First-principles data

Compound	System	Functional	Remark	Result
Cu substituting for Si at the coincidence interface of tetragonal WSi2(110) with Ta-terminated WC-type TaN(0001)	substituting for Si 1.0 Å from the interface plane, one solute atom per 0.71 nm², matched at 4:9 surface cells, rotated by 0.2°, TaN strained by 3.1% and 2.3%	r2SCAN	not checked against measurements; an idealized interface, with no sites tried inside the TaN	energy change on moving the solute from a substitutional site in bulk WSi₂ to the segregation site -0.64 eV
cubic rocksalt (B1) ZnO with lithium and aluminum substituting 16.7% and 16.7% of the cations, respectively	stress-free, Zn₃₂Li₈Al₈O₄₈ SQS supercell, one configuration	r2SCAN+rVV10	-	unit-cell volume per cation site 18.26 Å³